N-Nb₂O₅, -1.2% biaxial strain in the (001) plane by r2SCAN+rVV10 => conduction-band effective mass 0.71 m0; vs expt.: Nb2O5 (α): electron mass 4 m_e (oxygen-deficient, n-type, Seebeck effect)
Sc₄AsS₄ (space group No. 12) by LDA => density of states N(E) averaged over approximately E_F ± 0.2 eV 0.239 states/eV per atom
BaLaMn2S5 (space group P4/mmm), +1.5% biaxial strain in the (001) plane by MACE-MPA-0 (machine-learned potential) => E_strained − E_unstrained 4.522 meV atom⁻¹, mean in-plane stress σ_∥ (positive = tensile) 2.076 GPa
LaCoGe3 (space group I4mm), -1% biaxial strain in the (001) plane by PET-OMat-S (machine-learned potential) => E_strained − E_unstrained 2.021 meV atom⁻¹, mean in-plane stress σ_∥ (positive = tensile) -1.796 GPa
C₅H₃I₂N (space group No. 42) by rVV10 => harmonic mean of the directional hole effective masses 0.950 m0
Au₂In₂Sb (space group No. 164), -1% biaxial strain in the (0001) plane by r²SCAN => V/N 24.0 Å³ per atom
SnF2O3S2 (space group P3121) by r2SCAN+D3(BJ) => volumetric mass density 3.672 g cm⁻³, mean NN distance 1.705 Å, unit cell dimension a 5.720 Å, cell parameter along the c axis 12.87 Å, mean distance between the tin site and the 2 closest atoms 1.951 Å
CoPt₄Ni₂Cu (space group No. 99) by optPBE-vdW => density of states N(E) averaged over approximately E_F ± 0.2 eV 1.186 states/eV per atom, spin polarization P close to the Fermi level -50.48 %, largest local magnetic moment (spin contribution) 1.933 Bohr magnetons
Hf₂SiGe (space group No. 26) by GGA-PBEsol => V/N 17.3 Å³ per atom
Al₅As₂Sb₃ (space group No. 166) by r²SCAN => formation energy from the elements -0.07 eV per atom
Mo3Rh2Ni (space group P-6m2) by vdW-DF-cx => density of states N(E) averaged over approximately E_F ± 0.2 eV 0.979 states/eV per atom
Pb₅ZnSe₆ (space group No. 12), +3% uniaxial strain along [001], other dimensions held by vdW-DF2 => harmonic mean of the directional hole effective masses 0.356 m0
H₆VO₃F₃ (space group No. 160), at 3 GPa by r2SCANh (remark: doubtful) => calculated E_g 2.74 eV
Ce2O2Te (space group I4/mmm) by r²SCAN => net spin moment 0.40 μ_B/atom
ZnS₂C₂Te₆F₆ (space group No. 148) by HSE06+D3(BJ) => calculated minimum direct energy gap 0.550 eV
TiBiO3 (space group Pm-3m) by GGA-PBEsol (remark: without LO-TO splitting) => highest optical phonon frequency at Γ 540 1/cm